DFT results

the gas-phase reaction BH2(tBu) → BH2 + tBu / a collision-limit estimate on PBE0-D3(BJ) (remark: not checked against measurements) / log10 of the upper limit to the high-pressure-limit rate constant (s⁻¹) at 200 °C: -23.3 / log10 of the upper limit to the high-pressure-limit rate constant (s⁻¹) at 300 °C: -15.9 / log10 of the upper limit to the high-pressure-limit rate constant (s⁻¹) at 400 °C: -10.8
clean Si0.25Ge0.75(001)-2×1, band of the Ge-H stretch of GeH3 bonded to Si (one mode per cell) at the reacting site after the step GeH4(g) → GeH3* + H* (at the two atoms of one dimer (bare Si and bare Si)), computational cell 2.5 nm² in area / rev-vdW-DF2 (remark: the product may have lower forms) / average length of the stretching bonds: 1.543 angstrom
formation of TiI2* and an adsorbed iodine atom from TiI3* on silicon-terminated C49-type TiSi2(021) (Miller indices for a < c < b) / rev-vdW-DF2 / stretched Ti-I bond length in the TS geometry (bond breaking): 3.08 angstrom / ν‡ (magnitude of the imaginary frequency, fixed slab): 36 1/cm / net QTAIM charge on the adsorbate in the transition state: -0.05 e / ZPE correction to the forward barrier: -0.01 eV
low-density non-crystalline InGaZnO4 (mass density 5.24 g/cm³), O atom (bonded to 1 In, 1 Ga and 1 Zn at 1.80 to 2.17 Å) (the higher in coupling of 2 such), quenched sample no. 6, free of defects / HSE06 on r2SCAN geometries (remark: such values missed their lab check; a learned potential made the glass) / nuclear quadrupole coupling constant C_Q of ¹⁷O: 5.62 MHz
clean W(110) surface, reaction [C4H11O3Si]* + Mo(CO)6 → [C4H11O3Si]Mo(CO)5* + CO at a full inhibitor layer of butyltrihydroxysilane (bound by Si(nBu)(OH)3 → SiC4H11O3* + ½ H2; 5.4 per nm²), 1.48 nm² of surface per supercell / optB88-vdW//r2SCAN+rVV10 (remark: not checked against measurements; from a constrained structure, not a true saddle) / transition-state energy relative to the separated reactants: 4.01 eV / activation barrier relative to the adsorbed state: 4.58 eV
Al adatom on Al/Ni-terminated D513 Ni2Al3(01-11), most stable termination, unreconstructed / PBEsol + transition-state theory with r2SCAN vibrations (remark: the same calculation in r2SCAN missed its lab check on pure metals' adatoms; this ideal face wouldn't be stable in equilibrium) / log10 of the defect diffusion coefficient along [100] in cm²/s at 300 °C: -6.3 / decimal logarithm of the thickness-weighted surface mass diffusivity δD in cm³/s at 100 °C, [100] direction, in the stoichiometric crystal: -19.8 / decimal logarithm of the thickness-weighted surface mass diffusivity δD in cm³/s at 300 °C, [100] direction, in the stoichiometric crystal: -16.5 / decimal logarithm of the thickness-weighted surface mass diffusivity δD in cm³/s at 400 °C, [100] direction, in the stoichiometric crystal: -15.6
amorphous Ga2O3, one He atom, at one cell's bottleneck, in a ring of 4 Ga and 4 O atoms, centred 1.83 Å from the nearest atom of the undisturbed glass, closest contact He to O 2.00 Å / r2SCAN+rVV10 (remark: not checked against measurements; a learned potential made the glass) / activation energy for permeation, from the gas phase to the top of the easiest path through the glass: 1.36 eV / overall diffusion barrier along the optimal minimum-energy path (MEP) through the glass, referenced to the lowest-energy site: 1.14 eV / permeation-barrier zero-point correction ΔE_ZPE: 0.09 eV
gaseous TaO(NMe2)3 / PBE0-D3(BJ) / total dipole moment: 3.72 D / HOMO eigenvalue: -5.87 eV / calculated E_gap (HOMO-LUMO): 5.48 eV / ZPE correction to the electronic energy: 652.4 kJ/mol / absolute entropy at 298 K (standard state): 538 J/(mol K) / harmonic IR peak position of the most intense band: 2982 1/cm
amorphous SiO2 with 4.1 OH per nm², reaction [CHO2]* + Ru(EtCp)2 → EtCp* + [CHO2]Ru(EtCp) (Ru(EtCp)2 = bis(ethylcyclopentadienyl)ruthenium) at a full inhibitor layer of HCOOH (bound by HCOOH + OH* → CHO2* + H2O; 4.1 per nm²), 1.45 nm² cell, gas at 10 Pa / transition-state theory on rev-vdW-DF2//r2SCAN+rVV10 (remark: not checked against measurements; from a constrained structure, not a true saddle; one patch of a glass that a learned potential made; the slab has a lower form; with estimated vibrations) / log₁₀ of the net reaction rate per surface site (s⁻¹) at 150 °C, side reactions ignored: -35.1 / log₁₀ of the net reaction rate per surface site (s⁻¹) at 250 °C, side reactions ignored: -29.0 / log₁₀ of the net reaction rate per surface site (s⁻¹) at 350 °C, side reactions ignored: -24.9
the gas-phase insertion AlF3 + SiH2 → Al(SiH2F)F2 / transition-state theory with Eckart tunneling on ωB97M-V//ωB97X-D3(BJ) (remark: this method missed its lab check on rates; in ωB97M-V at 300 °C it's limited by collisions, so only an upper bound; overstated, as the saddle lies below the reactants; may be far slower at low pressure) / log10 P_rxn (per collision, T = 100 °C, high-pressure limit): 0.0 / log10 P_rxn (per collision, T = 200 °C, high-pressure limit): 0.0 / log10 P_rxn (per collision, T = 300 °C, high-pressure limit): 0.0 / log10 P_rxn (per collision, T = 400 °C, high-pressure limit): 0.0
freestanding (101)-oriented tetragonal Hf0.5Zr0.5O2 (P42/nmc) thin film with a thickness of 5 cation layers, cations ordered in alternating Hf and Zr planes, 3 HCl added to each face of the 45 Å² surface cell, Miller indices for a 3.6 × 3.6 × 5.2 Å cell / r2SCAN+rVV10 (remark: not checked against measurements; it may have no barrier to the lower form; sensitive to the arrangement of H; only metastable) / percent change in the distance between cation planes 1 and 2 with respect to the bulk (counting from the side with the higher vacuum level): 3.3 % / percent change in the distance between cation planes 2 and 3 with respect to the bulk (counting from the side with the higher vacuum level): 1.3 % / percent change in the distance between cation planes 3 and 4 with respect to the bulk (counting from the side with the higher vacuum level): 1.6 % / percent change in the distance between cation planes 4 and 5 with respect to the bulk (counting from the side with the higher vacuum level): 2.8 %
4H-SiC [P6_3mc], F incorporated on the C sublattice (FC), C_h site, net magnetic moment 1 μB at q = 0 and 0 μB at q = -1, not the lowest-energy form but a metastable one at q = 0 / HISS + one-dimensional multiphonon theory with HSE06 coupling (remark: such values missed their lab check badly, and real capture can be far faster) / electron capture cross-section σ_n at room temperature via direct multiphonon emission, defect charge q = 0 before capture: 2.6e-14 cm²
inverse perovskite TlCa3N, r²SCAN geometry / r2SCAN + Boltzmann transport with a constant relaxation time (remark: this method missed its lab check on Hall coefficients for a constant mean free path; the mean Hall coefficient's sign depends on the scattering that is assumed) / low-field ordinary Hall constant at 295 K (positive if hole-like): 2.82 ×10⁻¹⁰ m³/C
amorphous Al2O3 on an amorphous SiO2 substrate, Al atom (bonded to 4 O at 1.71 to 1.81 Å; 3.6 Å from the defect's centre; 0.3 Å into the amorphous Al2O3 from the interface) at interstitial H (charge -1; 1.5 Å into the amorphous Al2O3 from the interface) in a stack / r2SCAN ΔSCF on HSE06 geometries (remark: atoms' shifts narrowly missed their lab check; one small model of the interface; the frozen core made Al's shifts 12% off in test molecules) / Al 2p core-level shift relative to the same atom in the defect-free structure: -0.76 eV
CH3NCH2 on Mo(111) / rev-vdW-DF2 / closest C(ads)–Mo(surf) contact: 2.32 angstrom / closest N(ads)–Mo(surf) contact: 2.15 angstrom / maximum C-H bond length within the adsorbate: 1.12 angstrom / maximum C-N bond length within the adsorbate: 1.46 angstrom
amorphous HfO2 with 6.7×10¹⁴ OH/cm², reaction O-H* + Hf(MeCp)2Me(OMe) → O-Hf(MeCp)2Me* + MeOH (Hf(MeCp)2Me(OMe) = methoxo(methyl)bis(methylcyclopentadienyl)hafnium) at a full inhibitor layer of trimethoxy(propyl)silane (bound by Si(nPr)(OMe)3 + H* → SiC5H13O2* + CH4O; 2.5 per nm²), less one molecule per cell,, 1.19 nm² of surface per supercell / rev-vdW-DF2//r2SCAN+rVV10 (remark: not checked against measurements; from a constrained structure, not a true saddle; one patch of a glass that a learned potential made; the products lie above the transition state) / transition-state energy relative to the separated reactants: 0.79 eV / E_TS(inhibited) − E_TS(uninhibited), each at its best site: 1.28 eV
TiN [Fm-3m], under uniaxial tension along [210], all other stress components relaxed / DFT-r2SCAN (remark: past the first instability in r2SCAN) / E_strain at tensile strain ε = 12.5%: 162.7 meV/atom / E_strain at tensile strain ε = 15%: 214.9 meV/atom / E_strain at tensile strain ε = 17.5%: 267.2 meV/atom / E_strain at tensile strain ε = 20%: 318.2 meV/atom
amorphous Al2O3 with 7.2×10¹⁴ OH/cm², MoCl5 adsorbed on a full inhibitor layer of acetic acid (bound by AcOH + OH* → C2H3O2* + H2O; 5.4 per nm²), less one molecule per cell,, A = 1.11 nm², P = 10 Pa / transition-state theory on r2SCAN+rVV10 (remark: not checked against measurements; one patch of a glass that a learned potential made; the reference layer relaxed to a lower form; the slab has a lower form; with estimated vibrations) / log10(θ) at adsorption-desorption equilibrium for the intact molecule, 400 °C, reactions ignored: -6.7
Si(100)-(2×1), with one F on each dimer atom, Cl atom (in Cl3Zr; bonded to Zr; one of 3 alike) of reacted ZrCl4 (split into Cl3FZr (with F from the slab, on F) and Cl (on Si)), coverage 0.85 per nm² / PBEsol ΔSCF on r2SCAN+rVV10 geometries (remark: not checked against measurements; other products may be lower) / Cl 2p3/2 binding energy shift relative to Cl bonded to Zr in gas-phase ZrCl4: -1.35 eV
amorphous In-Ga-Zn oxide (In:Ga:Zn = 1:3:2), O atom (neighbours Ga at 1.83 Å (which has 4 O), Zn at 1.96 Å (5 O), In at 2.04 Å (4 O); 2.84 Å from the defect) at an O vacancy (charge +1; the missing O was bonded to 2 In, 1 Ga and 1 Zn; nearest metals In at 2.0 Å, In at 2.0 Å, Ga at 2.2 Å, Zn at 2.5 Å and Zn at 3.6 Å) / DFT-r2SCAN (remark: a learned potential made the glass; this form is never the stable one in HSE06) / s-orbital spin population in the atom's PAW sphere: 0.006 electrons / atomic p spin population (PAW sphere): 0.056 electrons
gaseous InH(NH2)⁻, singlet, anion of: amidohydridoindium / ωB97X-D3(BJ) (remark: a structure keeps a stray imaginary mode) / vibrational zero-point energy: 0.740 eV / highest harmonic vibrational frequency: 3649 1/cm
InP, Ir incorporated on the In sublattice (IrIn), total magnetization (μB): 1 for q = +1, 2 for q = 0 / DD-r2SCAN (remark: the spin is unsure) / (+/0) CTL above the VBM: 0.74 eV / (+/0) CTL below the CBM: 0.74 eV
amorphous Si3N4 film surface with NH2 and NH site densities of 4.3 and 4.3 nm⁻², respectively, reaction [CH3O3S]* + Ru(tmm)(CO)3 → [CH3O3S]Ru(tmm)(CO)2* + CO (Ru(tmm)(CO)3 = tricarbonyl(trimethylenemethane)ruthenium) at a full inhibitor layer of methanesulfonic acid (bound by MeSO3H + NH2* → CH3SO3* + NH3; 3.4 per nm²), A = 1.16 nm², P = 10 Pa / transition-state theory on r2SCAN+rVV10 (remark: not checked against measurements; an unconfirmed saddle; its edge-sharing tetrahedra may be unusually reactive; one patch of a glass that a learned potential made; the slab has a lower form; with estimated vibrations) / log₁₀ of the net reaction rate per surface site (s⁻¹) at 150 °C, side reactions ignored: -16.4 / log₁₀ of the net reaction rate per surface site (s⁻¹) at 250 °C, side reactions ignored: -13.3 / log₁₀ of the net reaction rate per surface site (s⁻¹) at 350 °C, side reactions ignored: -11.2
gaseous SnCl2(NMe3), name: dichloro(trimethylamine)tin / ωB97X-D3(BJ) / q_Hirshfeld(Sn): 0.31 e / Hirshfeld partial charge on each chlorine atom: -0.29 e / Hirshfeld charge on the trimethylamine ligand: 0.27 e